{"formula": "low quartz (silica)", "case": "interstitial Ir (Ir_i), charge +1, spin 1, about C2 symmetry, nucleus: Ir with 2 O at 2.08 Å, part of the defect and with the most spin", "xc": "HSE06 hybrid DFT", "remark": "transition-metal guests' couplings missed their lab check; much of the isotropic part may be the PAW potential's error; the PAW potential made test molecules' isotropic parts too large; the orbital term is left out, and may be large; the isotropic part lacks core polarization; in a test radical the isotropic part was over 25% off the all-electron value", "isotropic ¹⁹³Ir hyperfine coupling a [MHz]": 431}